Within PBE0-D3(BJ)//ωB97X-D3(BJ), MoCl4 + CH3CH(CH3)OH → Mo(CH3CH(CH3)O)Cl3 + HCl (protonolysis, gas phase) (remark: the same calculation in ωB97M-V missed its lab check on transition metals' reaction enthalpies) is found to have a Δ_rH(298 K) of 6.6 kJ/mol.

the gas-phase reaction AlF3 → AlF2 + F was studied in optB88-vdW//PBE0-D3(BJ) (remark: not checked against measurements), where its Δ_rH(298 K) equals 638.0 kJ/mol.

Within CCSD(T)//PBE0-D3(BJ), the gas-phase reaction TiMe4 + H2O → TiMe3(OH) + CH4 (remark: not checked against measurements) is found to have a ΔH_rxn at 298 K of -181.2 kJ/mol.

Within ωB97M(2)//PBE0-D3(BJ), the gas-phase reaction InEt2(hmds) + NH3 → InEt2(NH2) + SiMe3(NHSiMe3) (hmds: bis(trimethylsilyl)amido) (remark: not checked against measurements) is found to have a ΔH_rxn at 298 K of 25.2 kJ/mol.

the gas-phase reaction cyclo[CH(CH(CH3)2)CH2CH2CH(CH3)CH2CH2] → cyclo[C(CH3)CH2CH2CH(CH(CH3)2)CH2CH] + H2 was studied in PBE0-D3(BJ) (remark: not checked against measurements), where its Δ_rH(298 K) equals 115.2 kJ/mol and its entropy of reaction at 298 K and 1 bar equals 136 J/(mol K).

the gas-phase oxidative addition Ir(C2H4)(acac) + NH3 → IrH(C2H4)(acac)(NH2) (acac: acetylacetonate) was studied in ωB97M-V//ωB97X-D3(BJ) (remark: this method missed its lab check on transition metals' reaction enthalpies), where its Δ_rH(298 K) equals -116.1 kJ/mol, its free enthalpy of reaction Δ_rG at 100 °C and 1 bar equals -57.3 kJ/mol, its free enthalpy of reaction Δ_rG at 200 °C and 1 bar equals -41.6 kJ/mol, its free enthalpy of reaction Δ_rG at 300 °C and 1 bar equals -26.0 kJ/mol and its free enthalpy of reaction Δ_rG at 400 °C and 1 bar equals -10.7 kJ/mol.

Within ωB97M-V//PBE0-D3(BJ), the gas-phase reaction Al(CH3CH(CH2)CH3)2(CH3O) → Al(CH3CH(CH2)CH3)(CH3O)(CH3) + CH3CHCH2 (remark: this method missed its lab check) is found to have a Δ_rH(298 K) of 77.6 kJ/mol.

Within PW6B95-D3(BJ)//ωB97X-D3(BJ), the gas-phase formation of GaF2I and HF from GaF3 and HI by protonolysis is found to have a Δ_rH(298 K) of -52.2 kJ/mol.

Within r2SCAN-D4//PBE0-D3(BJ), the gas-phase reaction cyclo[C(CH2CH3)(SiH3)CHCHCHCH] → EtCp + SiH3 (remark: not checked against measurements) is found to have a Δ_rH(298 K) of 249.7 kJ/mol.

the gas-phase abstraction Ir(MeCp)(chd) + O → Ir(cyclo[C(CH2)CHCHCHCH])(chd) + OH (chd: 1,3-cyclohexadiene) was studied in ωB97M-V//ωB97X-D3(BJ) (remark: this method missed its lab check on transition metals' reaction enthalpies), where its Δ_rH(298 K) equals -40.5 kJ/mol, its free enthalpy of reaction Δ_rG at 100 °C and 1 bar equals -49.5 kJ/mol, its free enthalpy of reaction Δ_rG at 200 °C and 1 bar equals -52.2 kJ/mol, its free enthalpy of reaction Δ_rG at 300 °C and 1 bar equals -55.0 kJ/mol and its free enthalpy of reaction Δ_rG at 400 °C and 1 bar equals -57.8 kJ/mol.

the gas-phase reaction Mo(NtBu)2(StBu)2 + SiH4 → Mo(NtBu)2H(StBu) + SiH3(StBu) was studied in ωB97M-V//PBE0-D3(BJ) (remark: not checked against measurements), where its ΔH_rxn at 298 K equals 55.0 kJ/mol, its ΔG (298 K, 1 bar) equals 37 kJ/mol, its ΔG (500 K, 1 bar) equals 22 kJ/mol and its ΔG (700 K, 1 bar) equals 8 kJ/mol.

the gas-phase reaction TiMe4 + H2S → TiMe3(SH) + CH4 was studied in ωB97M-V//PBE0-D3(BJ) (remark: not checked against measurements), where its ΔH_rxn at 298 K equals -130.2 kJ/mol, its ΔG (298 K, 1 bar) equals -136 kJ/mol, its ΔG (500 K, 1 bar) equals -139 kJ/mol and its ΔG (700 K, 1 bar) equals -142 kJ/mol.

the bimolecular oxidative-addition reaction between Pt(CH3)2(CO)2(g) and HCl(g) producing PtH(CH3)2Cl(CO)2(g) was studied in CCSD(T)//ωB97X-D3(BJ) (remark: the same calculation in ωB97M-V missed its lab check on transition metals' reaction enthalpies; the path may end in a higher isomer of the product), where its Δ_rH(298 K) equals 13.5 kJ/mol.

Within PW6B95-D3(BJ)//ωB97X-D3(BJ), the silylation channel of the gas-phase TaF5 + Si2Cl6 reaction leading to Ta(SiCl3)F4 + SiCl3F (remark: not checked against measurements) is found to have a Δ_rH(298 K) of 32.8 kJ/mol.

the gas-phase reaction MoOBr3 + SiH4 → Mo(O)HBr2 + SiH3Br was studied in ωB97M-V//PBE0-D3(BJ) (remark: not checked against measurements), where its ΔH_rxn at 298 K equals 10.2 kJ/mol, its ΔG (298 K, 1 bar) equals 5 kJ/mol, its ΔG (500 K, 1 bar) equals 0.0 kJ/mol and its ΔG (700 K, 1 bar) equals -6 kJ/mol.

the bimolecular oxidative-addition reaction between Co(CO)3(g) and H2O(g) producing CoH(OH)(CO)3(g) was studied in CCSD(T)//ωB97X-D3(BJ) (remark: the same calculation in ωB97M-V missed its lab check on transition metals' reaction enthalpies; a large T1 diagnostic), where its Δ_rH(298 K) equals 7.2 kJ/mol.